DFT results

Si dangling bond (backed by three O) with added SH near the interface of SiO2 on the polar faces of 4H-SiC, 4.6 Å into the amorphous SiO2 from interface 1, the Si face, (0001), of 4H-SiC against SiO2; HISS (remark: one site in one model; shallow levels aren't counted; a lower structure may be missing); energetically favoured defect charge q throughout the energy gap of 4H-SiC: 0.00 e